Calculated properties

Within B2GP-PLYP-D3(BJ)//ωB97X-D3(BJ), the gas-phase dissociative ionization e⁻ + GaH2(OSiMe3) → GaH2 + OSiMe3⁺ (rearranged) + 2 e⁻ (remark: not checked against measurements) is found to have a thermochemical threshold energy at 0 K of 10.80 eV. Cd on In's site at the coherent twin boundary on (111) in InAs in F-43m (a rotation twin, charge -1) was studied in r2SCAN meta-GGA, where its Bader charge of Cd (on the site nearest the fault plane) equals 0.57 e, its distance from Cd to its nearest atom (on the site nearest the fault plane) equals 2.638 Å, its Bader charge of Cd (far from the fault) equals 0.56 e and its distance from Cd to its nearest atom (far from the fault) equals 2.635 Å. Sn<sub>5</sub>Rh<sub>6</sub>B<sub>2</sub> in P-62m (r2SCAN lattice parameters and atomic positions) was studied in PBEsol + Boltzmann transport with a constant relaxation time (remark: the same calculation in r2SCAN missed its lab check on Hall coefficients for a constant mean free path), where its ordinary weak-field Hall coefficient at 295 K (negative if electron-like) (field along a) equals 2.26 ×10⁻¹⁰ m³/C, its ordinary weak-field Hall coefficient at 295 K (negative if electron-like) (field along c) equals -2.54 ×10⁻¹⁰ m³/C and its ordinary weak-field Hall coefficient at 295 K (negative if electron-like) (averaged over directions) equals 0.660 ×10⁻¹⁰ m³/C. the SiClN(CH<sub>3</sub>)<sub>2</sub>–NiSi(010) adsorption system (nickel/silicon surface termination, Miller indices in the b < a < c setting) was studied in RPBE//rev-vdW-DF2 (remark: the same calculation in rev-vdW-DF2 missed its lab check), where its formation energy (against CH4(g), NH3(g), SiH4(g), HCl(g) and H2(g)) equals 0.44 eV. Titanium on the gallium site in alpha-Ga<sub>2</sub>O<sub>3</sub> in R-3c (1E20 defects/cc, defect charge +1, free-carrier scattering off) was studied in PBEsol (partly with r2SCAN force constants) + T-matrix and Boltzmann transport (remark: the same calculation in r2SCAN missed its lab check on dopants that give free carriers; the defect's scattering is probably a little low), where its mean phonon-defect scattering rate (1.5 THz) equals 0.29 ns⁻¹, its mean phonon-defect scattering rate (2 THz) equals 1.1 ns⁻¹, its mean phonon-defect scattering rate (3 THz) equals 12 ns⁻¹, its mean phonon-defect scattering rate (4 THz) equals 34 ns⁻¹, its mean phonon-defect scattering rate (6 THz) equals 32 ns⁻¹ and its mean phonon-defect scattering rate (8 THz) equals 87 ns⁻¹. Within r2SCAN+rVV10, the reaction N-H* + MoOF4 → N-MoOF3* + HF on AlN(0001) with 75% of the surface Al atoms bearing NH<sub>2</sub> and 25% bearing NH<sub>3</sub> (supercell area of 1.00 nm²) (remark: this method missed its lab check on barriers; an unconfirmed saddle; includes a surface proton's move; other bonds change too; the polar slab has an unscreened field; the saddle may be that of another motion) is found to have an activation barrier (from the adsorbed state) of 0.71 eV. An O atom (neighbours Zn at 2.04 Å (which has 4 O), In at 2.17 Å (5 O), In at 2.24 Å (5 O), In at 2.26 Å (5 O); 2.33 Å from the defect) at interstitial H (charge 0; as H on metal; nearest metals In at 2.0 Å, In at 2.2 Å, Ga at 2.3 Å, In at 2.5 Å and In at 3.3 Å) in a-InGaZnO (In:Ga:Zn = 4:2:3) was studied in HSE06 on r2SCAN geometries (remark: a learned potential made the glass; this form is never the stable one in HSE06), where its net s spin on the atom (in its PAW sphere) equals 0.004 electrons and its net p spin on the atom (in its PAW sphere) equals 0.092 electrons. Within rev-vdW-DF2, CH2C(O)CHC(C)O adsorbed on Co(0001) (remark: this method missed its lab check) is found to have a formation energy (against CH4(g), H2O(g) and H2(g)) of 6.25 eV. A nitrogen interstitial in quartz (SiO<sub>2</sub>) in P3<sub>2</sub>21 (lowest-energy configuration for each charge state) was studied in HSE06 hybrid DFT (remark: not checked against measurements), where its relaxation volume (charge +1, Fermi level at the valence band top) equals 8.4 Å³, its relaxation volume (charge +1, Fermi level at the conduction band bottom) equals 25.2 Å³, its slope of the formation energy with tensile biaxial strain in the (001) plane (charge +1, Fermi level at the valence band top) equals -27 meV/%, its slope of the formation energy with tensile strain under uniaxial stress along [100] (charge +1, Fermi level at the valence band top, minimum over orientations) equals -21 meV/% and its slope of the formation energy with tensile strain under uniaxial stress along [100] (charge +1, Fermi level at the valence band top, maximum over orientations) equals -5 meV/%. Within CCSD(T)//PBE0-D3(BJ), the gas-phase reaction P(tBu)3 → PH(tBu)2 + Me2C=CH2 (remark: not checked against measurements) is found to have an activation enthalpy at 298 K (one step) of 279.6 kJ/mol. A molybdenum interstitial in m-HfO<sub>2</sub> (q = +2, S = 1, ~C<sub>i</sub>) was studied in r2SCAN on HSE06 geometries (remark: the ground state is unsure), where its net spin on all the Hf atoms equals 0.03 electrons, its net spin on all the Mo atoms equals 1.53 electrons and its net spin on all the O atoms equals 0.44 electrons. Within r2SCAN meta-GGA, an In atom (bonded to 5 O at 2.05 to 2.23 Å) in amorphous In2O3 (defect-free, quenched sample 2) (remark: such values missed their lab check, which had only other elements; a learned potential made the glass) is found to have a quadrupole coupling C_Q of ¹¹⁵In of -140 MHz and a field-gradient asymmetry η of 0.37. Within r2SCAN+rVV10, polar orthorhombic (Pca21) ZrO<sub>2</sub> with Y on 6.25% of the cation sites and Nb on 6.25% of the cation sites (film orientation (001), 0% biaxial strain, Zr<sub>28</sub>Y<sub>2</sub>Nb<sub>2</sub>O<sub>64</sub> simulation cell, one quasi-random structure) is found to have a mean Born effective charge of Y of 4.04 e, a mean Born effective charge of Zr of 5.39 e, a mean Born effective charge of Nb of 6.26 e and a mean Born effective charge of O of -2.68 e. Within rev-vdW-DF2//r2SCAN+rVV10, the reaction Br(g) → Br(surface) on initially bare Pt(111), after adsorbing 5.0 Br per nm² (0.80 nm² cell) (remark: r2SCAN+rVV10 missed its lab check; r2SCAN+rVV10's magnetism here may be an artefact) is found to have a mean reaction energy (from zero up to this coverage) of -2.65 eV. Within harmonic transition-state theory on rev-vdW-DF2, the dissociation step *CCHCCHO → *CCHO + *CHC on the (321) facet of Mo (remark: this method missed its lab check on barriers) is found to have a log10 of the forward rate constant in s⁻¹ (200 °C) of 8.4, a log10 of the forward rate constant in s⁻¹ (300 °C) of 9.3, a log10 of the forward rate constant in s⁻¹ (400 °C) of 9.9 and a log10 of the backward rate constant in s⁻¹ (300 °C, per site at unit coverages) of 2.3. Within r2SCAN meta-GGA, interstitial oxygen diffusion in TiSi<sub>2</sub> in Cmcm (remark: not checked against measurements; reaching this path from the most stable site may cost more) is found to have a migration barrier for diffusion in three dimensions (without zero-point energy) of 1.11 eV and a migration barrier for diffusion in three dimensions (with zero-point energy) of 1.09 eV. the gas-phase dissociative ionization e⁻ + TeMe(CF3) → Te(CF3)⁺ + CH3 + 2 e⁻ was studied in CCSD(T)//ωB97X-D3(BJ) (remark: not checked against measurements), where its thermochemical threshold energy at 0 K equals 11.54 eV. A Zn atom (bonded to 4 O; 3.39 Å from the defect) at interstitial H (charge +1; as a hydroxyl; nearest metals In at 2.6 Å, In at 2.7 Å, Zn at 2.7 Å, Zn at 2.8 Å and Zn at 3.0 Å) in amorphous In-Ga-Zn oxide (In:Ga:Zn = 2:1:2) was studied in r2SCAN meta-GGA (remark: not checked against measurements; a learned potential made the glass; without the cell's charged background, about 0.2 eV higher per unit of positive charge; with the core hole its sign may differ), where its initial-state Zn 1s binding-energy shift (relative to its element's mean in the defect-free film) equals 0.15 eV and its initial-state Zn 1s binding-energy shift (relative to the same atom without the defect) equals 0.08 eV. A hydrogen–vacancy defect pair (H<sub>i</sub>–V<sub>Si</sub>) in 3C-SiC in F-43m (3C polytype, charge -1, spin 1, about C3v symmetry, nucleus: C with 4 Si at 1.88 to 1.91 Å, 2.97 Å from the atom with the most spin, mean of 6 alike) was studied in PBEsol on HSE06 geometries, where its isotropic ¹³C hyperfine coupling a equals 6.24 MHz, its axial ¹³C hyperfine coupling b (A∥ = a + 2b) equals 1.92 MHz and its net spin on the atom (in its Voronoi cell) equals 0.036 electrons. Within rev-vdW-DF2, the reaction TaF* + H* → Ta* + HF* on N-terminated ε-TaN(10-11) (remark: freeing the products takes more than this barrier; a reactant or product has no intact minimum) is found to have a Ta-F distance in the transition state (breaking bond) of 3.51 Å, a F-H distance in the transition state (forming bond) of 0.97 Å, a magnitude of the transition state's imaginary frequency (rigid slab) of 51 cm-1, a net Bader charge on the adsorbate in the transition state of 0.69 e and a zero-point correction to the forward barrier of 0.01 eV. Within binary-encounter-Bethe (BEB) theory on Hartree-Fock orbitals with an ωB97M-V threshold, gaseous W(PH3) (name: (phosphine)tungsten) (remark: not checked against measurements; its ionization threshold is unsure; Hartree-Fock's electronic state may differ from DFT's; a ground state's spin is unsure) is found to have a total electron-impact ionization cross section at 50 eV of 11.5 Å², a total electron-impact ionization cross section at 70 eV of 11.3 Å², a total electron-impact ionization cross section at 100 eV of 10.4 Å², a total electron-impact ionization cross section at 200 eV of 7.77 Å², a total electron-impact ionization cross section at 500 eV of 4.37 Å² and a total electron-impact ionization cross section at 1000 eV of 2.61 Å². Within rev-vdW-DF2//r2SCAN+rVV10, GaMe3 adsorbed on hydroxylated anatase TiO2(001), with 4.7 terminal OH per nm² (coverage 0.78 per nm², intact) (remark: not checked against measurements; the real surface's reconstruction is left out) is found to have an adsorption energy (negative if bound) of -0.73 eV. the aqueous cleavage of the Ge-O bond of Ge(OH)F2-OGe(OH)3 (a cluster model of GeO2) by acid hydrolysis with H3O⁺ (3 further explicit waters, etchant at 1 mol/L, associative path) was studied in PBE0-D3(BJ)/SMD//B3LYP-D4 (remark: this method missed its lab check; probably too high, as the hydronium must stay beside the bond), where its Gibbs energy of the fourth transition state relative to the separated reactants (Ge-O breaks and H transfer, 25 °C) equals 51.1 kJ/mol and its Gibbs energy of the product complex relative to the separated reactants (25 °C) equals 26.8 kJ/mol. Ni<sub>2</sub>YGe<sub>2</sub> in I4/mmm was studied in r2SCAN + SOC (remark: not checked against measurements), where its ballistic conductance per area (across the (001) plane) equals 0.707 ×10¹⁵ S/m², its ballistic conductance per area (across the (100) plane) equals 0.618 ×10¹⁵ S/m², its ballistic conductance per area (across the (110) plane) equals 0.601 ×10¹⁵ S/m², its ballistic conductance per area (across the (101) plane) equals 0.661 ×10¹⁵ S/m², its ballistic conductance per area (across the (111) plane) equals 0.627 ×10¹⁵ S/m² and its ballistic conductance per area (mean over all planes) equals 0.667 ×10¹⁵ S/m². Chromium on the zirconium site in baddeleyite (ZrO<sub>2</sub>) (net spin moment: 0 μB for charge +2, 1 μB for charge +1) was studied in HSE06 hybrid DFT (remark: the same atoms are lower as another defect; the spin is unsure; a lower electronic state was found; such values missed their lab check), where its relaxation energy (charge +2, from the geometry of charge +1) equals 1.18 eV, its Huang Rhys factor (charge +2, from the geometry of charge +1) equals 27, its effective phonon energy (charge +2, along the +2/+1 configuration coordinate) equals 38 meV, its relaxation energy (charge +1, from the geometry of charge +2) equals 1.25 eV, its Huang Rhys factor (charge +1, from the geometry of charge +2) equals 38 and its effective phonon energy (charge +1, along the +2/+1 configuration coordinate) equals 28 meV. A surface Ru atom (bonded to 6 Al and 4 Ru, and to N of the adsorbate; 0.1 Å above the adsorbate-free surface's top heavy atom) beside intact adsorbed NH3 on bare RuAl(110) (coverage 1.00 per nm²) was studied in r2SCAN+rVV10, where its shortest bond length Ru-Al equals 2.58 Å, its longest bond length Ru-Al equals 2.66 Å, its shortest bond length Ru-Ru equals 3.01 Å, its longest bond length Ru-Ru equals 3.07 Å and its bond length Ru-N (to the adsorbate) equals 2.22 Å. Ru(10-15) with adsorbed CH<sub>3</sub>C(CH<sub>2</sub>)OH was studied in RPBE//rev-vdW-DF2 (remark: the same calculation in rev-vdW-DF2 missed its lab check), where its adsorption energy (negative if bound) equals -0.87 eV and its formation energy (against CH4(g), H2O(g) and H2(g)) equals 2.85 eV. A substitutional nitrogen atom in diamond (C) (charge -1, atom: C with 1 N at 1.44 Å and 3 C at 1.52 to 1.56 Å, 1.4 Å from the defect) was studied in HSE06 ΔSCF on r2SCAN geometries (remark: such values missed their lab check), where its core-level C 1s binding-energy shift (relative to the perfect crystal) equals 0.04 eV. the gas-phase ion-pair formation e⁻ + GaH2Me → GaH2⁺ + CH3⁻ + e⁻ was studied in B2GP-PLYP-D3(BJ)//ωB97X-D3(BJ) (remark: not checked against measurements), where its thermochemical threshold energy at 0 K equals 10.18 eV. Within HSE06 hybrid DFT, a platinum interstitial in GaInZnO<sub>4</sub> in R3m (chemical potentials referenced to the elemental phases) (remark: a lower state may be missing; a hybrid suits this metal reservoir poorly; not checked against measurements) is found to have a formation energy with Fermi level in mid gap of 2.73 eV, a most stable charge with Fermi level in mid gap of 2 e, a formation energy with Fermi level at valence band top (charge +4) of -2.11 eV and a formation energy with Fermi level at valence band top (charge +2) of -0.31 eV. Within HSE06 on r2SCAN geometries, an O atom (bonded to 2 In, 1 Ga and 1 Zn; 3.75 Å from the defect) at interstitial H (charge -1; as a hydroxyl; nearest metals Zn at 2.5 Å, Zn at 2.5 Å, Zn at 2.5 Å, Ga at 3.2 Å and Ga at 3.2 Å) in a-InGaZnO (In:Ga:Zn = 1:2:1) (remark: such values missed their lab check; a learned potential made the glass; metals trap two of the electrons, and in HSE06 such forms are almost never as stable as charge +1; includes a lasting rearrangement of the glass) is found to have a quadrupole coupling C_Q of ¹⁷O of 2.37 MHz. HfO<sub>2</sub> (polar orthorhombic, No. 29) doped with Sc on 3.12% of cation sites and F on 1.56% of anion sites (zero stress, single Hf<sub>31</sub>ScO<sub>63</sub>F SQS cell, homogeneous polarization switching with polar and spacer layers interchanged) was studied in HSE06 on r2SCAN+rVV10 geometries (remark: not checked against measurements; may be too low, as this method's own top may lie elsewhere; another path to the same state is lower), where its switching barrier equals 54.9 meV per formula unit.